Simulation summary

crystal  symmetry  method  remark  ΔH_f [eV per atom]
MnAg2Ga  P4/mmm  PET-OMat-S (machine-learned potential)  -  0.08
lanthanum bismuth iron oxide (LaBiFe2O6)  Pmn21  r2SCAN  -  -2.10
rubidium aluminum bismuth hydride (RbAlBiH)  R3m  PBEsol  -  -0.24
SnTiSe4  C2/m  LDA  doubtful: it includes the strain energy of another functional's geometry  -0.66
Zr2As2Te  Immm  PET-OMat-S (machine-learned potential)  -  -0.82
SrAu2  P6/mmm  r2SCAN  -  -0.80
Y2GeBr2  P-3m1  MS0  doubtful: it includes the strain energy of another functional's geometry  -1.64
Zn2InSn2 intermetallic  I4/mmm  PBEsol  -  0.08
Ag8Pb  I4/mmm  LAK  doubtful: it includes the strain energy of another functional's geometry  0.11
Pb3Cl4Br2  P-3m1  MS2  doubtful: it includes the strain energy of another functional's geometry  -1.10
Ba2H3Br  P-3m1  r2SCAN  -  -1.20
magnesium lead tin sulfide (MgPbSnS3)  P3m1  PBEsol  -  -0.78
TaVMn  Imma  SevenNet-l3i5 (machine-learned potential)  -  -0.29
GeZrO3  R3m  MACE-MPA-0 (machine-learned potential)  -  -2.56
TaMo3Rh2Co2 intermetallic  Fmm2  PBEsol  -  -0.14
Pd9InPb2  P-3m1  r2SCAN  -  -0.36